First-principles data

r²SCAN run on ZnTe (F-43m), N on Te's site next to N on Te's site (remark: a lower state of N_Te–N_Te(-1) may be missing) finished: metastable (2-/1-) CTL above the VBM = 0.28 eV
r2SCAN+rVV10 with HSE06 band edges run on (benzene)tricarbonylchromium (C9H6CrO3) (P21/m), F dopant on an O site (F_O), crystallographic site 4f, (x, y, z) = (0.43, 0.06, 0.28) finished: number of unpaired electrons (q = +1) = 0.00, number of unpaired electrons (q = 0) = 1, number of unpaired electrons (q = -1) = 0.00
HSE06 run on ordered Ba0.75Sr0.25O (Cmmm), La dopant on a Ba site (La_Ba), crystallographic site 4f, (x, y, z) = (0.25, 0.25, 0.5) (remark: further charges may be stable) finished: (0/1+) CTL above the VBM = 3.40 eV, (0/1+) CTL below the CBM = 0.00 eV
DD-RSH-CAM run on Gd2S3-type yttrium(III) oxide (Pnma), C dopant on an O site (C_O), 4c (0.13, 0.25, 0.78) (remark: further charges may be stable) finished: (2-/1-) CTL above the VBM = 4.22 eV, (2-/1-) CTL below the CBM = 1.16 eV
r²SCAN run on Hf7ZrO16 (I-4m2), (101) surface, ending in 2 O over 2 O and Hf3Zr, from the bulk band edges finished: ionisation energy = 7.6 eV
r2SCAN with HSE06 band edges run on tetragonal strontium titanium oxide (I4/mcm), Al dopant on a Ti site (Al_Ti), at the chemical potential limit most favorable to the defect (remark: further charges may be stable; By its imaginary polar vibration the perfect crystal would distort at 0 K, and these numbers are for the undistorted form) finished: E_form at the VBM (q = +1) = 0.57 eV, E_form at the VBM (q = -1) = 1.45 eV
HSE06 run on SbAs3Te6 (P21/m), (10-2) surface, ending in Te over SbTe, from the bulk band edges finished: electron affinity = 4.2 eV
HSE06 run on KSrNb2O6F (Immm), (0 0 1) surface, K termination above 2 O, from the bulk band edges finished: ionisation energy = 5.4 eV
r²SCAN run on CuAl0.375Ga0.625S2 (I-42d), random alloy finished: ΔH_f = -0.8 eV/atom
r²SCAN run on AgInSbS4 (Imma), (0 1 1) surface, In termination above Ag and, on the other side, Ag termination above 4 S finished: avg. surface energy γ_s = 0.40 J m⁻², mean tensile surface stress averaged over in-plane directions = 0.5 N/m
HSE06 run on 2H-WS2 (P63/mmc), W vacancy (remark: shallow levels aren't counted) finished: upper limit of the stable charge-state range = 0 e
PBE0 run on bixbyite indium sesquioxide (Ia-3), O vacancy next to a C dopant on an O site (V_O–C_O) (remark: C_O–v_O(+6) may not be converged) finished: metastable (6+/7+) CTL above the VBM = 1.12 eV
r2SCAN with HSE06 band edges run on zinc-blende ZnS (F-43m), S vacancy, in the growth that favours it most finished: defect formation enthalpy with the Fermi energy at midgap = 2.17 eV
HSE06 run on Zn(NH3)CO3 (Pna21), Li on Zn's site (remark: further charges may be stable) finished: (1-/0) CTL above the VBM = 1.04 eV, (1-/0) CTL below the CBM = 4.77 eV
r2SCAN+rVV10 with HSE06 band edges run on CdZnTe2 (I-42d), Te on Zn's site finished: emission linewidth at 300 K for hole capture by the -1 charge state = 0.44 eV
r2SCAN+rVV10 with HSE06 band edges run on SrSbS2F (P-1) finished: p-type Fermi-level pinning energy relative to the valence band maximum = 0.27 eV
r2SCAN+U run on BaVOF4 (Fdd2), (1 0 0) surface, OF (out of OF3) termination above 2 F (out of OF3) and Ba2V2F2, from the bulk band edges finished: ionisation energy = 6.3 eV
r2SCAN+U run on NiPdF6 (R-3), (0001) surface, ending in half a plane of Ni over 3 F finished: surface energy = 0.7 J m⁻²
r²SCAN run on Tl4V2O7 (P-3m1), (0001) surface, ending in Tl over 3 O finished: Tl surface-atom displacement along the outward normal, referenced to the slab center = 0.20 Å
r²SCAN run on PrPdZn (P-62m), dilute Ir impurity (remark: it replaces Pd; with a chemical potential of -1.32 eV for the replaced atom) finished: ΔH_sol (elemental solute reference) = -1.27 eV
HSE06 run on bulk 2H-tungsten diselenide (P63/mmc), interstitial Cu (Cu_i) diffusion, q=+1 finished: E_m in the (0 0 1) plane = 0.43 eV
r2SCAN with HSE06 band edges run on yttrium trifluoride (YF3) (P63/m), Li interstitial defect (Li_i) (remark: further charges may be stable) finished: emission linewidth at 300 K for hole capture by the 0 charge state = 0.77 eV
HSE06 run on monoclinic zirconium oxide, Mg dopant on a Zr site next to a F dopant on an O site (Mg_Zr–F_O) (remark: the host may rearrange around F_O–Mg_Zr(+1)) finished: metastable (0/1+) CTL above the VBM = 1.53 eV, metastable (0/1+) CTL below the CBM = 3.68 eV
r²SCAN run on LaNiRuSi2 (I-4m2), (001) surface, ending in Si over NiRu and, on the other side, ending in La over Si finished: avg. surface energy γ_s = 1.37 J m⁻², mean tensile surface stress averaged over in-plane directions = 0.8 N/m